Computed values

Ca2BiPO6 (Cmc21)
functional: r2SCAN
E$_{f}$: -2.75 eV per atom

CdZnO$_{2}$ (Pna2$_{1}$)
functional: vdW-DF-cx
remark: doubtful: it includes the strain energy of another functional's geometry
E$_{f}$: -1.34 eV per atom